{"formula": "Zn3V2O8", "sg": "Cmce", "case": "(010) surface", "xc": "the study of adsorption in HSE06 (starting from r2SCAN's structures)", "HSE06-calculated hydrogen adsorption energy ΔE_H [eV]": -0.65}
{"formula": "Pr3GaO6 (110) surface", "sg": "Cmc21, no. 36", "xc": "the study of adsorption in HSE06 (starting from r2SCAN's structures)", "remark": "at this coverage", "HSE06-calculated hydrogen adsorption energy ΔE_H [eV]": 0.64}
{"formula": "Mo5B3 (001) surface", "sg": "I4/mcm, no. 140", "xc": "the study of adsorption in HSE06 (starting from r2SCAN's structures)", "HSE06-calculated hydrogen adsorption energy ΔE_H [eV]": -0.651}
{"formula": "Pd6Ag2S (010) surface", "sg": "Cmmm, no. 65", "case": "slab: large", "xc": "the study of adsorption in HSE06 (starting from r2SCAN's structures)", "HSE06-calculated hydrogen adsorption energy ΔE_H [eV]": -0.60}
{"formula": "Rh2AlGe2", "sg": "P-3m1", "case": "(0001) surface", "xc": "the study of adsorption in HSE06 (starting from r2SCAN's structures)", "HSE06-calculated hydrogen adsorption energy ΔE_H [eV]": 0.151, "energy of adsorption of CO from the Heyd–Scuseria–Ernzerhof (HSE06) functional [eV]": -0.81, "difference in adsorption energy (H minus CO) at the HSE06 level [eV]": 0.96}
{"formula": "Sm2C2Te (101) surface", "sg": "C2/c, no. 15", "xc": "the study of adsorption in HSE06 (starting from r2SCAN's structures)", "HSE06-calculated hydrogen adsorption energy ΔE_H [eV]": -0.02}
{"formula": "Ir2ZrSi", "sg": "Pnma", "case": "(110) surface", "xc": "the study of adsorption in HSE06 (starting from r2SCAN's structures)", "HSE06-calculated hydrogen adsorption energy ΔE_H [eV]": -1.003}
{"formula": "SbSiTe3", "sg": "R-3", "case": "(0001) surface", "xc": "the study of adsorption in HSE06 (starting from r2SCAN+rVV10's structures)", "remark": "at this coverage", "HSE06-calculated hydrogen adsorption energy ΔE_H [eV]": 1.23}